First-principles data

gamma-TiAl [P4/mmm] was studied in HSE06, where its volume equals 16.0 Å³/atom.
rhombohedral CdPb3Se3Te [R3m] was studied in LDA, where its volume equals 30.0 Å³/atom.
orthorhombic WMoRhAg [Pmmm] was studied in GAM, where its volume equals 15.7 Å³/atom.
Within PBEsol, orthorhombic Cr2Mn [Cmcm] (-1.6% (010) biaxial strain) is found to have a volume of 10.7 Å³/atom.
cubic OsPdP [F-43m] was studied in r2SCAN+SOC, where its volume equals 14.4 Å³/atom.
rhombohedral Ba3Sb2O8 [R-3m] (+2.4% (0001) biaxial strain) was studied in PET-OMat-S (machine-learned potential), where its volume equals 18.9 Å³/atom.
orthorhombic Cs4AgI3 [Cmmm] (external pressure of 8 GPa) was studied in HISS+SOC, where its volume equals 38.2 Å³/atom.
Within PBEsol, cubic Gd3ScO [Pm-3m] (-1.2% (001) biaxial strain) (remark: not the ground state) is found to have a volume of 22.2 Å³/atom.